At the GAM level, the (010) facet of monoclinic RbCaBrI2 [P21/m] (4.6 Å film) shows a CBM depth below vacuum of 2.55 eV. According to DFT (PBEsol), the (001) facet of orthorhombic AgZn4 [Immm] (20.4 Å film) has a calculated energy gap of 0.00 eV. At the HISS+SOC level, the (010) facet of monoclinic Y2ScGaN4 [C2/m] (8.1 Å film) shows a calculated minimum direct band gap of 2.318 eV. At the DFT (PBEsol) level, a neutral vacancy on the gold sublattice (site 3 of 3) in orthorhombic PtAu3 [Pmm2] (32-atom cell, Pt-rich) shows an E_form of 0.94 eV. According to MS1, a neutral Ge-on-Na antisite (site 1 of 2) in Na2CdGeO4 [I-4] (40-atom cell) has a calculated largest gap near EF of 1.619 eV and a calculated energy separation between the highest filled and lowest empty states of 0.000 eV. According to DFT (PBEsol), a neutral vacancy on the tantalum sublattice in cubic TaCo7 [Fm-3m] (32-atom cell, Ta-rich) has an E_form of 2.54 eV. At the r²SCAN+D3(BJ) level, the (010) surface of Mg5SSe4 [Immm] (8.1 Å film) shows a CBM depth below vacuum of 2.99 eV. According to r2SCAN meta-GGA, a neutral native zirconium interstitial in rhombohedral Ni2ZrSnO6 [R3] (40-atom cell) (remark: not the ground state) has a total spin moment ms of the cell of 14 μ_B and a largest on-site spin moment of 1.604 μ_B. According to HISS, the (010) surface of Sr2FeNbO6 [P21/c] (8.3 Å film) (remark: not the ground state) has a CBM depth below vacuum of 3.52 eV. According to DFT (PBEsol), the (101) facet of tetragonal Ru2Al3 [I4/mmm] (12.0 Å film) has a DOS within ~0.2 eV of EF of 0.406 states/eV per atom. According to r²SCAN+D3(BJ), triclinic BiSb3P4S4 [P1] has a directional harmonic mean hole mass ⟨1/mh*⟩⁻¹ of 0.393 m₀. According to r2SCAN meta-GGA, monoclinic Cu12Al3Ag [C2/m] has a mean bond length at the Al site for 12-fold coordination of 2.583 angstrom and a mean bond length at the Ag site for 12-fold coordination of 2.625 angstrom. According to r2SCAN meta-GGA, a neutral Al-on-Ga antisite (site 2 of 3) in Ga3Al3P5Sb [P3m1] (36-atom cell) has an average outward movement of the atoms coordinating the defect site of 0.007 angstrom and a largest displacement of a host atom of 0.028 angstrom. According to HSE06 hybrid DFT, the (110) facet of tetragonal Ta2MoMn [P4/mmm] (6.6 Å film) has a work function φ of 4.73 eV. At the MACE-MPA-0 (machine-learned potential) level, the (010) facet of monoclinic La3RuSn [P21/m] (7.2 Å film) shows a surface energy per unit area of 0.86 J m-2. At the r2SCAN meta-GGA level, rhombohedral PtAu11Sn12Sb12 [R3] shows a lattice parameter along the a axis of 13.68 angstrom and a lattice parameter c of 16.87 angstrom.